Computed values

compound & space group & system & theory & remark & result & experiment \\
\hline
Co1 O1 Pd1 S1 & #160 & -2% equibiaxial strain in (11$\bar{2}$0) & PBEsol & - & cell length a 2.988 angstrom; unit-cell parameter c 18.69 angstrom; calculated density 7.206 g cm⁻³; ⟨d$_{NN}$⟩ 1.990 angstrom; shortest O nearest-neighbour distance 1.952 angstrom; largest O–ligand distance in the first coordination shell 1.994 angstrom & - \\
GeBi2Te4 & R-3m & - & optB88-vdW & - & calculated smallest direct gap 0.643 eV & band gap 0.18 eV \\
As1 Ga2 Sb1 & #156 & - & PBEsol & - & cell length a 4.154 angstrom; unit-cell parameter c 6.857 angstrom; calculated density 5.447 g cm⁻³; ⟨d$_{NN}$⟩ 2.508 angstrom & - \\
O6 Pb2 Sn1 Ti1 & #99 & - & r²SCAN & - & calculated VBM–CBM gap 2.74 eV & - \\
Cd3 Hg3 Se2 Te4 & #156 & - & PET-MAD-S 1.6 (machine-learned potential) & - & elastic stiffness coefficient c$_{44}$ 11.15 GPa & - \\
AlBNSb & P-6m2 & - & LDA & - & E$_f$ 0.22 eV/atom & - \\
Li2 Nb1 Os1 S6 & #148 & 2 GPa & PBEsol & - & V/N 16.6 Å^3/atom & - \\
Al1 In1 O3 & #161 & +4.5% equibiaxial strain in (0001) & PBE & - & relative change in the (0001) interplanar spacing -2.772 % & - \\
cubic hafnium oxide & - & - & HSE06@PBE & - & calculated smallest direct gap 5.540 eV & HfO2 (phase not stated): smallest direct gap 5.9 eV \\
SnHf3C2Ge2 & P3m1 & - & PBE & - & calculated density 8.436 g cm⁻³; ⟨d$_{NN}$⟩ 2.371 angstrom; cell length a 3.484 angstrom; unit-cell parameter c 15.42 angstrom; average distance from the Hf site to the atoms in its nearest-neighbour shell 2.144 angstrom & - \\
Mo2 S1 Se3 & - & 2D slab & HSE06@PBE & doubtful & valence band maximum below the vacuum level 5.39 eV & - \\
manganese (Mn) & #229 & - & PBEsol & - & cell length a 2.757 angstrom; calculated density 8.704 g cm⁻³; ⟨d$_{NN}$⟩ 2.388 angstrom; shortest Mn nearest-neighbour distance 2.388 angstrom; largest Mn–ligand distance in the first coordination shell 2.388 angstrom & Mn (I-43m): density 7.43 g/cm³ \\